formula; symmetry; case; functional; work function [eV]
LuRh2B2 (116); No. 139; -; r2SCAN; 3.88
LiScRh4Ga2 (02-21); No. 166; -; r2SCAN; 3.79
NiRh2Bi6 (010); No. 14; NM calculation; r2SCAN; 4.32
WPt3 (010); No. 59; -; r2SCAN; 5.37